First-principles data

formula & space group & case & theory & remark & specific surface energy [J m-2] \\
\hline
Cd2HgSeTe2 & Cmc21 & (010) surface, 11.7 Å film & TM & doubtful: it includes the strain energy of another functional's geometry & 0.22 \\
K$_4$MgCdSn$_2$ & P-6m2, no. 187 & (11-20) facet, 7.8 Å thin film & PET-MAD-S 1.6 (machine-learned potential) & - & 0.32 \\
Sc$_2$Pt$_2$Ga$_3$Al & Cm, no. 8 & (010) facet, 10.5 Å thin film & optB88-vdW & doubtful: it includes the strain energy of another functional's geometry & 1.63 \\
Ag$_2$GeS$_2$Se & Cmc2$_1$, no. 36 & (110) facet, 12.0 Å thin film & HSE12s & doubtful: it includes the strain energy of another functional's geometry & 0.26 \\
MgZn$_2$SSe$_2$ & I-4m2, no. 119 & (100) facet, 4.0 Å thin film & HSE03 & doubtful: it includes the strain energy of another functional's geometry & 0.33 \\
YAlSi & P-62m & (10-10) surface, 12.1 Å film & rMS-RPBEl & doubtful: it includes the strain energy of another functional's geometry & 1.16 \\
La$_2$YNi & P4mm, no. 99 & (110) facet, 7.4 Å thin film & DFT (PBEsol) & - & 0.94 \\
ZrNbNiP & P2$_1$/m, no. 11 & (010) facet, 3.6 Å thin film & r2SCAN meta-GGA & - & 2.31 \\
LiBiF$_4$ & I4$_1$/a, no. 88 & (001) facet, 8.4 Å thin film & DFT (PBEsol) & - & 0.55 \\
M'-ytterbium tantalate & - & (010) facet, 10.7 Å thin film & OFR2 & doubtful: it includes the strain energy of another functional's geometry & 0.85 \\
Pt$_2$Cu$_3$Al$_2$ & R3m, no. 160 & (11-20) facet, 6.9 Å thin film & EAM (force field) & - & 1.96 \\
IrRh$_2$Pt & P4/mmm, no. 123 & (110) facet, 7.6 Å thin film & PET-OMAD-S (machine-learned potential) & - & 2.65 \\
CaCuBi & P4/nmm, no. 129 & (100) facet, 11.3 Å thin film & HSE12s & doubtful: it includes the strain energy of another functional's geometry & 0.69 \\
CrPd$_2$Au$_6$ & C2/m, no. 12 & (001) facet, 12.1 Å thin film & TM & not the ground state; doubtful: it includes the strain energy of another functional's geometry & 1.58 \\
Hf$_2$TiNi & P4/mmm, no. 123 & (110) facet, 11.0 Å thin film & r2SCAN meta-GGA & - & 1.77 \\
Mo$_6$Ag & Fmmm, no. 69 & (010) facet, 10.9 Å thin film & DFT (PBEsol) & - & 2.70 \\
Au$_2$Ag$_3$ & C2/m, no. 12 & (001) facet, 13.6 Å thin film & r2SCAN+SOC & doubtful: it includes the strain energy of another functional's geometry & 1.11 \\
Cs$_2$AuBr$_7$ & I4/mmm, no. 139 & (100) facet, 15.9 Å thin film & r2SCAN+D3(BJ)+SOC & doubtful: it includes the strain energy of another functional's geometry & 0.15 \\
NiAs-type scandium monotelluride & - & (11-20) facet, 6.1 Å thin film & HSE06 hybrid DFT & doubtful: it includes the strain energy of another functional's geometry & 0.75 \\
NaCNS & Pnma, no. 62 & (010) facet, 10.0 Å thin film & DFT (PBEsol) & - & 0.16 \\
BaGaGeH & P3m1, no. 156 & (11-20) facet, 10.8 Å thin film & MACE-MPA-0+D3(BJ) (machine-learned potential) & - & 0.86 \\
V$_4$Rh & C2/m, no. 12 & (010) facet, 4.1 Å thin film & DFT (PBEsol) & - & 2.81 \\
SmScSi & I4/mmm & (001) surface, 7.8 Å film & r2SCAN meta-GGA & doubtful: it includes the strain energy of another functional's geometry & 0.62 \\
Pb$_3$SeTe$_2$ & Pmmn, no. 59 & (100) facet, 6.7 Å thin film & DFT (PBEsol) & - & 0.54 \\
YNi$_2$Ga & R-3m, no. 166 & (11-20) facet, 12.3 Å thin film & HSE06 hybrid DFT & doubtful: it includes the strain energy of another functional's geometry & 1.62 \\
BaIr2PdGa4 & R-3m & (11-20) surface, 6.4 Å film & SevenNet-l3i5 (machine-learned potential) & - & 0.84 \\
PdAu$_2$Sn$_4$ & C2/m, no. 12 & (010) facet, 4.2 Å thin film & HSE12s & doubtful: it includes the strain energy of another functional's geometry & 0.68 \\
CsICl6 & R-3m & (11-20) surface, 5.0 Å film & DFT (PBEsol) & - & 0.03 \\
Hf$_2$Zr$_2$N$_3$ & C2/m, no. 12 & (001) facet, 10.8 Å thin film & HSE06 hybrid DFT & doubtful: it includes the strain energy of another functional's geometry & 2.00 \\
Pb$_2$SnS$_3$ & Immm, no. 71 & (100) facet, 4.1 Å thin film & r2SCAN meta-GGA & - & 0.16 \\
PtAu$_4$Ag$_4$ & I4/mmm, no. 139 & (110) facet, 12.1 Å thin film & r2SCAN+D3(BJ)-ATM & - & 1.22 \\
Rb2CuAuCl2Br4 & I4/mmm & (100) surface, 14.8 Å film & DFT (PBEsol) & - & 0.13 \\